First-principles data

With r2SCAN-D4//ωB97X-D3(BJ), we obtain for gaseous Hf(NiPr2)(OMe)3 (name: (diisopropylamido)trimethoxohafnium) (remark: not checked against measurements) a vertical ionization energy of 7.07 eV and an adiabatic ionization energy of 6.63 eV.
Calculations on gaseous TeMePh (name: methyl(phenyl)tellurium) with B2GP-PLYP-D3(BJ)//ωB97X-D3(BJ) (remark: not checked against measurements) yield a vertical ionization energy of 7.44 eV and an adiabatic ionization energy of 7.42 eV.
Calculations on gaseous BMe2(CH2SiMe3) (name: dimethyl(trimethylsilylmethyl)borane) with ωB97M-V//ωB97X-D3(BJ) yield a vertical ionization energy of 9.88 eV and an adiabatic ionization energy of 8.96 eV.
Calculations on gaseous SbH2(OSiMe3) (name: dihydrido(trimethylsiloxo)antimony) with CCSD(T)//ωB97X-D3(BJ) (remark: not checked against measurements) yield a vertical ionization energy of 9.54 eV, an adiabatic ionization energy (the cation is in loosely held pieces) of 8.34 eV, an adiabatic electron affinity of 0.30 eV and an anion vertical detachment energy of 2.02 eV.
With PBE0-D3(BJ)//ωB97X-D3(BJ), we obtain for gaseous SbCl3(PMe3) (name: trichloro(trimethylphosphine)antimony) (remark: not checked against measurements) a vertical ionization energy of 8.69 eV, an adiabatic ionization energy (the cation is in loosely held pieces) of 7.76 eV, an adiabatic electron affinity of 1.40 eV and an anion vertical detachment energy of 2.50 eV.
With B2GP-PLYP-D3(BJ)//ωB97X-D3(BJ), we obtain for gaseous CoCp(CO)(thf) (name: carbonyl(cyclopentadienyl)(tetrahydrofuran)cobalt) (remark: not checked against measurements; a ground state's spin is unsure; spin-contaminated) a vertical ionization energy of 6.20 eV, an adiabatic ionization energy of 5.52 eV and an adiabatic electron affinity (the anion is in loosely held pieces) of 0.85 eV.
Calculations on gaseous NbPhCl4 (name: tetrachloro(phenyl)niobium) with ωB97M-V//ωB97X-D3(BJ) (remark: not checked against measurements) yield a vertical ionization energy of 9.21 eV, an adiabatic ionization energy of 8.68 eV, a vertical electron affinity of 2.64 eV, an adiabatic electron affinity of 3.05 eV and an anion vertical detachment energy of 3.27 eV.
With B2GP-PLYP-D3(BJ)//ωB97X-D3(BJ), we obtain for gaseous Co(CO)(NO)(thf) (name: carbonyl(nitrosyl)(tetrahydrofuran)cobalt) (remark: not checked against measurements) a vertical ionization energy of 6.74 eV, an adiabatic ionization energy of 6.36 eV and an adiabatic electron affinity (the anion is in loosely held pieces) of 1.13 eV.
Calculations on gaseous As(NH2)(OtBu)2 (name: aminobis(tert-butoxy)arsine) with B2GP-PLYP-D3(BJ)//ωB97X-D3(BJ) (remark: not checked against measurements) yield a vertical ionization energy of 8.69 eV and an adiabatic ionization energy of 8.05 eV.
With CCSD(T)//ωB97X-D3(BJ), we obtain for gaseous Co(CO)3(NO) (name: tricarbonyl(nitrosyl)cobalt) a vertical ionization energy of 8.51 eV.
With B2GP-PLYP-D3(BJ)//ωB97X-D3(BJ), we obtain for gaseous MnCp(C2H4)(CO)2 (name: dicarbonyl(cyclopentadienyl)(ethylene)manganese) (remark: not checked against measurements) a vertical ionization energy of 7.88 eV.
With PBE0-D3(BJ)//ωB97X-D3(BJ), we obtain for gaseous Sc(NHMe)3 (name: tris(methylamido)scandium) (remark: not checked against measurements) a vertical ionization energy of 7.57 eV and an adiabatic ionization energy of 7.41 eV.
With ωB97M-V//ωB97X-D3(BJ), we obtain for gaseous SbCl2(NHtBu) (name: (tert-butylamido)dichloroantimony) (remark: not checked against measurements) a vertical ionization energy of 9.06 eV, an adiabatic electron affinity of 1.49 eV and an anion vertical detachment energy of 2.93 eV.
With B2GP-PLYP-D3(BJ)//ωB97X-D3(BJ), we obtain for gaseous PtCl2(PMe3) (name: dichloro(trimethylphosphine)platinum) (remark: not checked against measurements) a vertical ionization energy of 8.34 eV, an adiabatic ionization energy of 8.10 eV, a vertical electron affinity of 1.04 eV, an adiabatic electron affinity of 1.55 eV and an anion vertical detachment energy of 2.80 eV.